First-principles data

amorphous oxide with a metal composition of In:Ga:Zn = 1:1:2, Zn atom (bonded to 4 O; 3.72 Å from the defect) at an O vacancy holding one H (charge -1; as H on metal; the missing O was bonded to 2 Ga and 1 Zn; nearest metals Ga at 1.5 Å, Ga at 1.7 Å, Zn at 2.1 Å, Zn at 3.2 Å and Zn at 3.4 Å) / LAK on r2SCAN geometries (remark: such values missed their lab check; a learned potential made the glass; metals trap two of the electrons, and in HSE06 such forms are almost never as stable as charge +1) / nuclear quadrupole coupling constant C_Q of ⁶⁷Zn: -14.1 MHz
amorphous Ga-Zn mixed oxide with a molar Ga-to-Zn ratio of 2:1, Zn atom (bonded to 4 O at 1.91 to 2.05 Å), defect-free, melt-quenched sample 6 / HSE06 on r2SCAN geometries (remark: such values missed their lab check; a learned potential made the glass) / nuclear quadrupole coupling constant C_Q of ⁶⁷Zn: 22.8 MHz
amorphous oxide with a metal composition of In:Ga:Zn = 3:2:1, Zn atom (bonded to 4 O and 1 H; to 4 O without the defect; 2.00 Å from the defect) at interstitial H (charge -1; as H on metal; nearest metals In at 1.8 Å, Ga at 2.0 Å, Zn at 2.0 Å, Ga at 2.8 Å and Ga at 3.1 Å) / HSE06 on r2SCAN geometries (remark: such values missed their lab check; a learned potential made the glass; usually not the lowest form at this charge) / nuclear quadrupole coupling constant C_Q of ⁶⁷Zn: -13.6 MHz
amorphous In-Zn mixed oxide with a molar In-to-Zn ratio of 5:1, Zn atom (bonded to 5 O; 3.68 Å from the defect) at an O vacancy holding one H (charge +1; as H on metal; the missing O was bonded to 3 In; nearest metals In at 2.0 Å, In at 2.0 Å, In at 2.2 Å, Zn at 3.3 Å and In at 3.6 Å) / r²SCAN (remark: such values missed their lab check; a learned potential made the glass) / nuclear quadrupole coupling constant C_Q of ⁶⁷Zn: -21.5 MHz / EFG asymmetry parameter η: 0.25
amorphous Ga-Zn mixed oxide with a molar Ga-to-Zn ratio of 1:5, Zn atom (bonded to 4 O; 2.88 Å from the defect) at interstitial H (charge -1; as a hydroxyl; nearest metals Zn at 2.3 Å, Zn at 2.3 Å, Zn at 2.4 Å, Zn at 2.6 Å and Zn at 2.9 Å) / LAK on r2SCAN geometries (remark: such values missed their lab check; a learned potential made the glass; it may ionize in a larger cell; metals trap two of the electrons, and in HSE06 such forms are almost never as stable as charge +1; includes a lasting rearrangement of the glass) / nuclear quadrupole coupling constant C_Q of ⁶⁷Zn: -15.4 MHz
amorphous In-Ga-Zn oxide (In:Ga:Zn = 1:3:6), Zn atom (with a share of the trapped electrons; neighbours O at 1.95, 1.98 and 2.13 Å; nearest metal Zn at 2.42 Å; 4.72 Å from the defect) at interstitial H (charge -1; as a hydroxyl; nearest metals Zn at 2.6 Å, Zn at 2.7 Å, Zn at 2.9 Å, Ga at 3.0 Å and In at 3.2 Å) / r²SCAN (remark: such values missed their lab check; a learned potential made the glass; it may ionize in a larger cell; metals trap two of the electrons, and in HSE06 such forms are almost never as stable as charge +1) / nuclear quadrupole coupling constant C_Q of ⁶⁷Zn: 24.2 MHz / EFG asymmetry parameter η: 0.38
amorphous oxide with a metal composition of In:Ga:Zn = 1:1:4, Zn atom (bonded to 4 O; 3.11 Å from the defect) at an O vacancy holding one H (charge +1; as H on metal; the missing O was bonded to 1 Ga and 2 Zn; nearest metals Ga at 1.8 Å, Zn at 2.1 Å, Zn at 2.8 Å, Zn at 3.2 Å and Zn at 3.3 Å) / LAK on r2SCAN geometries (remark: such values missed their lab check; a learned potential made the glass) / nuclear quadrupole coupling constant C_Q of ⁶⁷Zn: 44.4 MHz
amorphous oxide with a metal composition of In:Ga:Zn = 2:3:1, Zn atom (bonded to 4 O; 2.00 Å from the defect) at an O vacancy (charge +2; the missing O was bonded to 2 In and 2 Zn; nearest metals In at 1.8 Å, Zn at 2.0 Å, Zn at 2.3 Å, In at 3.0 Å and Ga at 3.3 Å) / HSE06 on r2SCAN geometries (remark: such values missed their lab check; a learned potential made the glass) / nuclear quadrupole coupling constant C_Q of ⁶⁷Zn: 33.2 MHz
amorphous In-Zn mixed oxide with a molar In-to-Zn ratio of 1:2, Zn atom (bonded to 5 O; 3.71 Å from the defect) at interstitial H (charge +1; as a hydroxyl; nearest metals Zn at 2.3 Å, Zn at 2.5 Å, In at 2.7 Å, In at 2.7 Å and In at 2.7 Å) / LAK on r2SCAN geometries (remark: such values missed their lab check; a learned potential made the glass) / nuclear quadrupole coupling constant C_Q of ⁶⁷Zn: -15.8 MHz
amorphous In-Zn oxide (In:Zn = 1:3), Zn atom (bonded to 4 O; to 5 O without the defect; 2.66 Å from the defect) at interstitial H (charge +1; as a hydroxyl; nearest metals Zn at 2.4 Å, Zn at 2.5 Å, Zn at 2.7 Å, In at 2.8 Å and Zn at 3.0 Å) / r²SCAN (remark: such values missed their lab check; a learned potential made the glass) / nuclear quadrupole coupling constant C_Q of ⁶⁷Zn: 29.8 MHz / EFG asymmetry parameter η: 0.44
amorphous In-Zn mixed oxide with a molar In-to-Zn ratio of 1:5, Zn atom (bonded to 3 O and 1 H; to 4 O without the defect; 1.75 Å from the defect) at interstitial H (charge -1; as H on metal; nearest metals Zn at 1.7 Å, Zn at 1.7 Å, Zn at 1.7 Å, Zn at 3.3 Å and Zn at 3.4 Å) / LAK on r2SCAN geometries (remark: such values missed their lab check; a learned potential made the glass; usually not the lowest form at this charge; the sign means little, as η is near 1) / nuclear quadrupole coupling constant C_Q of ⁶⁷Zn: -19.4 MHz
amorphous Ga-Zn oxide (Ga:Zn = 1:2), Zn atom (bonded to 4 O; 3.36 Å from the defect) at an O vacancy (charge 0; the missing O was bonded to 2 Ga and 1 Zn; nearest metals Zn at 1.5 Å, Ga at 1.9 Å, Ga at 2.4 Å, Zn at 3.2 Å and Zn at 3.4 Å) / LAK on r2SCAN geometries (remark: such values missed their lab check; a learned potential made the glass) / nuclear quadrupole coupling constant C_Q of ⁶⁷Zn: 19.9 MHz
amorphous In-Ga-Zn oxide (In:Ga:Zn = 1:3:2), Zn atom (bonded to 4 O; to 5 O without the defect; 2.16 Å from the defect) at an O vacancy holding one H (charge +1; as H on metal; the missing O was bonded to 2 Ga and 1 Zn; nearest metals Ga at 1.8 Å, Ga at 1.9 Å, Zn at 2.2 Å, Ga at 2.9 Å and Zn at 3.4 Å) / HSE06 on r2SCAN geometries (remark: such values missed their lab check; a learned potential made the glass) / nuclear quadrupole coupling constant C_Q of ⁶⁷Zn: 51.2 MHz
amorphous oxide with a metal composition of In:Ga:Zn = 5:1:6, Zn atom (bonded to 4 O; 3.68 Å from the defect) at an O vacancy (charge 0; the missing O was bonded to 4 Zn; nearest metals Zn at 1.6 Å, Zn at 1.6 Å, Zn at 1.7 Å, Zn at 2.1 Å and Ga at 3.5 Å) / HSE06 on r2SCAN geometries (remark: such values missed their lab check; a learned potential made the glass) / nuclear quadrupole coupling constant C_Q of ⁶⁷Zn: 22.8 MHz
amorphous oxide with a metal composition of In:Ga:Zn = 3:1:2, Zn atom (bonded to 5 O; 3.74 Å from the defect) at an O vacancy (charge 0; the missing O was bonded to 4 In; nearest metals In at 2.0 Å, In at 2.1 Å, In at 2.2 Å, In at 2.6 Å and Ga at 3.5 Å) / LAK on r2SCAN geometries (remark: such values missed their lab check; a learned potential made the glass; includes a lasting rearrangement of the glass) / nuclear quadrupole coupling constant C_Q of ⁶⁷Zn: 17.9 MHz
amorphous In-Ga-Zn oxide (In:Ga:Zn = 1:4:1), Zn atom (bonded to 4 O; 2.36 Å from the defect) at interstitial H (charge -1; as a hydroxyl; nearest metals Zn at 2.4 Å, Ga at 2.4 Å, Ga at 2.4 Å, Ga at 2.5 Å and Ga at 2.7 Å) / r²SCAN (remark: such values missed their lab check; a learned potential made the glass; metals trap two of the electrons, and in HSE06 such forms are almost never as stable as charge +1; includes a lasting rearrangement of the glass) / nuclear quadrupole coupling constant C_Q of ⁶⁷Zn: 21.4 MHz / EFG asymmetry parameter η: 0.35
a-InGaZnO4 at a low density of 5.24 g/cm³, Zn atom (bonded to 5 O; to 4 O without the defect; 3.52 Å from the defect) at an O vacancy holding one H (charge -1; as H on metal; the missing O was bonded to 2 In and 1 Zn; nearest metals In at 1.5 Å, In at 1.8 Å, Zn at 2.1 Å, Ga at 3.3 Å and Zn at 3.5 Å) / HSE06 on r2SCAN geometries (remark: such values missed their lab check; a learned potential made the glass; it may ionize in a larger cell; metals trap two of the electrons, and in HSE06 such forms are almost never as stable as charge +1) / nuclear quadrupole coupling constant C_Q of ⁶⁷Zn: -24.5 MHz
amorphous Ga-Zn mixed oxide with a molar Ga-to-Zn ratio of 1:1, Zn atom (bonded to 4 O; to 3 O without the defect; 2.82 Å from the defect) at interstitial H (charge -1; as a hydroxyl; nearest metals Zn at 2.2 Å, Zn at 2.3 Å, Zn at 2.4 Å, Zn at 2.5 Å and Zn at 2.8 Å) / LAK on r2SCAN geometries (remark: such values missed their lab check; a learned potential made the glass; metals trap two of the electrons; includes a lasting rearrangement of the glass) / nuclear quadrupole coupling constant C_Q of ⁶⁷Zn: -18.2 MHz
amorphous oxide with a metal composition of In:Ga:Zn = 5:1:3, Zn atom (bonded to 5 O; 2.96 Å from the defect) at interstitial H (charge +1; as a hydroxyl; nearest metals Ga at 2.3 Å, In at 2.5 Å, Ga at 2.8 Å, In at 2.9 Å and Zn at 3.0 Å) / r²SCAN (remark: such values missed their lab check; a learned potential made the glass; includes a lasting rearrangement of the glass) / nuclear quadrupole coupling constant C_Q of ⁶⁷Zn: -22.1 MHz / EFG asymmetry parameter η: 0.69
amorphous In-Ga-Zn oxide (In:Ga:Zn = 3:1:1), Zn atom (bonded to 4 O at 1.89 to 2.05 Å), defect-free, quenched sample 5 / HSE06 on r2SCAN geometries (remark: such values missed their lab check; a learned potential made the glass) / nuclear quadrupole coupling constant C_Q of ⁶⁷Zn: 22.8 MHz
amorphous Ga-Zn mixed oxide with a molar Ga-to-Zn ratio of 5:1, Zn atom (bonded to 4 O at 1.93 to 2.09 Å), defect-free, melt-quenched sample 7 / HSE06 on r2SCAN geometries (remark: such values missed their lab check; a learned potential made the glass) / nuclear quadrupole coupling constant C_Q of ⁶⁷Zn: 23.4 MHz
amorphous oxide with a metal composition of In:Ga:Zn = 4:1:1, Zn atom (bonded to 4 O; 3.68 Å from the defect) at an O vacancy with one H 4.0 Å away (charge -1; as H on metal; the missing O was bonded to 4 In; the metals nearest to the vacant site are In at 1.7 Å, In at 1.9 Å, In at 2.0 Å, Zn at 3.7 Å and Ga at 3.8 Å) / r²SCAN (remark: such values missed their lab check; a learned potential made the glass; metals trap two of the electrons, and in HSE06 such forms are almost never as stable as charge +1) / nuclear quadrupole coupling constant C_Q of ⁶⁷Zn: -25.6 MHz / EFG asymmetry parameter η: 0.26
amorphous In-Zn mixed oxide with a molar In-to-Zn ratio of 2:1, Zn atom (bonded to 4 O; 3.79 Å from the defect) at an O vacancy holding one H (charge +1; as H on metal; the missing O was bonded to 2 In and 1 Zn; nearest metals Zn at 1.8 Å, In at 2.1 Å, In at 2.6 Å, In at 3.7 Å and Zn at 3.8 Å) / HSE06 on r2SCAN geometries (remark: such values missed their lab check; a learned potential made the glass; includes a lasting rearrangement of the glass) / nuclear quadrupole coupling constant C_Q of ⁶⁷Zn: 37.8 MHz
amorphous oxide with a metal composition of In:Ga:Zn = 2:1:3, Zn atom (bonded to 4 O; 3.94 Å from the defect) at an O vacancy with one H 2.6 Å away (charge -1; as H on metal; the missing O was bonded to 3 In and 1 Zn; the metals nearest to the vacant site are In at 1.8 Å, Zn at 2.3 Å, In at 2.3 Å, In at 2.6 Å and Zn at 2.8 Å) / r²SCAN (remark: such values missed their lab check; a learned potential made the glass; it may ionize in a larger cell; metals trap two of the electrons, and in HSE06 such forms are almost never as stable as charge +1) / nuclear quadrupole coupling constant C_Q of ⁶⁷Zn: 23.4 MHz / EFG asymmetry parameter η: 0.86
amorphous In-Ga-Zn oxide (In:Ga:Zn = 2:1:2), Zn atom (bonded to 5 O; 1.92 Å from the defect) at an O vacancy (charge +2; the missing O was bonded to 2 In, 1 Ga and 1 Zn; nearest metals Ga at 1.6 Å, Zn at 1.9 Å, In at 2.5 Å, In at 2.7 Å and In at 3.3 Å) / HSE06 on r2SCAN geometries (remark: such values missed their lab check; a learned potential made the glass; includes a lasting rearrangement of the glass) / nuclear quadrupole coupling constant C_Q of ⁶⁷Zn: -6.4 MHz